First-principles data

Compound, Theory, Remark, Result
isolated Sc atom on unsupported graphene with a carbon divacancy, HSE06+rVV10 on r²SCAN+rVV10 geometries, not checked against measurements; leaving the opening costs more, barrier to pass through the sheet from where it lands 1.10 eV
"one Fe atom on free-standing monolayer 1T-HfSe2 with two Se vacancies, one in each face and as close as they can be", rev-vdW-DF2 on r²SCAN+rVV10 geometries, not checked against measurements; the empty opening is metastable; assumes that the spin changes freely, barrier to pass through the sheet from where it lands 0.88 eV
"one Mg atom on free-standing monolayer h-BN with a 21.8° tilt boundary of pentagons and heptagons, with B-B bonds", RPBE on r²SCAN+rVV10 geometries, not checked against measurements, barrier to pass through the sheet from where it lands (from above) 4.74 eV; barrier to pass through the sheet from where it lands (from below) 4.67 eV
"one Na atom on free-standing pristine graphene, at 6% biaxial tension", RPBE on r²SCAN+rVV10 geometries, not checked against measurements, barrier to pass through the sheet from where it lands 10.99 eV
one Mo atom on free-standing monolayer InSe with one Se vacancy in the upper face, r²SCAN+rVV10, "not checked against measurements; a trap on the path costs more to leave; from below, a trap on the path costs more to leave; the highest hop lies on one face, not in the crossing; leaving the opening costs more", barrier to pass through the sheet from where it lands (from above) 1.17 eV; barrier to pass through the sheet from where it lands (from below) 0.14 eV
one In atom on free-standing monolayer 1H-MoSe2 with one Se vacancy in the upper face, r²SCAN+rVV10, not checked against measurements, barrier to pass through the sheet from where it lands (from above) 5.40 eV; barrier to pass through the sheet from where it lands (from below) 4.73 eV
isolated K atom on a suspended pristine 1H-MoS₂ monolayer, rev-vdW-DF2 on r²SCAN+rVV10 geometries, not checked against measurements, barrier to pass through the sheet from where it lands 10.35 eV
Hf adatom on a free-standing 1H-WSe₂ monolayer with a V_Se2 column vacancy (top and bottom Se of the same column missing), RPBE on r²SCAN+rVV10 geometries, not checked against measurements; leaving the opening costs more, barrier to pass through the sheet from where it lands 3.28 eV
single Zn atom on free-standing ML 1T-PtS₂ with a top-bottom S vacancy pair at the shortest possible separation, rev-vdW-DF2 on r²SCAN+rVV10 geometries, not checked against measurements; the empty opening is metastable; a trap on the path costs more to leave, barrier to pass through the sheet from where it lands 1.01 eV
one Pb atom on free-standing pristine monolayer 1H-MoTe2, RPBE on r²SCAN+rVV10 geometries, not checked against measurements, barrier to pass through the sheet from where it lands 4.05 eV
Ag adatom on a free-standing 1T-SnS₂ monolayer containing a single top-layer S vacancy, HSE06+rVV10 on r²SCAN+rVV10 geometries, not checked against measurements, barrier to pass through the sheet from where it lands (from above) 1.29 eV; barrier to pass through the sheet from where it lands (from below) 1.36 eV
Ni adatom on a free-standing 1T-PtSe₂ monolayer containing a single top-layer Se vacancy, RPBE on r²SCAN+rVV10 geometries, not checked against measurements; this method shows no barrier at that structure, barrier to pass through the sheet from where it lands (from below) -0.02 eV